{"formula": "Ca₂TiRh₅B₂", "sg": "P4/mbm, #127", "xc": "r2SCAN", "ρλ along the worst axis [×10⁻¹⁶ Ω m²]": 24.2}
{"formula": "Y₂ScGe₂", "sg": "P4/mbm, #127", "xc": "r2SCAN", "ρλ along the worst axis [×10⁻¹⁶ Ω m²]": 45.4, "degree of spin polarization of the current [%]": 22}
{"formula": "Sc₃P₂S", "sg": "P-3m1, #164", "xc": "r2SCAN", "ρλ along the worst axis [×10⁻¹⁶ Ω m²]": 31.6}
{"formula": "Y₃IrAu₂In₃", "sg": "P-62m, #189", "xc": "r2SCAN", "ρλ along the worst axis [×10⁻¹⁶ Ω m²]": 32.8}
{"formula": "Sc6Pt5Ga", "sg": "P2/m", "xc": "r2SCAN", "ρλ along the worst axis [×10⁻¹⁶ Ω m²]": 14.4}
{"formula": "LaScAl2", "sg": "P4/mmm", "xc": "r2SCAN", "ρλ along the worst axis [×10⁻¹⁶ Ω m²]": 22.9}
{"formula": "C14 Laves phase KAu₂", "sg": "P6₃/mmc, #194", "xc": "r2SCAN", "ρλ along the worst axis [×10⁻¹⁶ Ω m²]": 20.9}
{"formula": "MgCoB₄", "sg": "Pbam, #55", "xc": "r2SCAN", "ρλ along the worst axis [×10⁻¹⁶ Ω m²]": 68.7}
{"formula": "RhIrGe2", "sg": "P21/m", "xc": "r2SCAN", "ρλ along the worst axis [×10⁻¹⁶ Ω m²]": 25.9}
{"formula": "Ba2AgTl3", "sg": "Cm", "xc": "r2SCAN", "ρλ along the worst axis [×10⁻¹⁶ Ω m²]": 46.0}
{"formula": "RhInGa", "sg": "P-62m", "xc": "r2SCAN", "ρλ along the worst axis [×10⁻¹⁶ Ω m²]": 19.5}
{"formula": "Nd₂Tl", "sg": "P6₃/mmc, #194", "xc": "r2SCAN", "ρλ along the worst axis [×10⁻¹⁶ Ω m²]": 25.8, "degree of spin polarization of the current [%]": 32}
{"formula": "MgNi₁₂B₅", "sg": "Immm, #71", "xc": "r2SCAN", "ρλ along the worst axis [×10⁻¹⁶ Ω m²]": 28.7}
{"formula": "Fe₃Rh₄Sn", "sg": "P4/mmm, #123", "xc": "r2SCAN", "ρλ along the worst axis [×10⁻¹⁶ Ω m²]": 37.9, "degree of spin polarization of the current [%]": -26}
{"formula": "La₂Co₂Ga₂N", "sg": "C2/m, #12", "xc": "r2SCAN", "ρλ along the worst axis [×10⁻¹⁶ Ω m²]": 128}
{"formula": "BaPt₂In₂", "sg": "I4/mmm, #139", "xc": "r2SCAN", "ρλ along the worst axis [×10⁻¹⁶ Ω m²]": 20.0}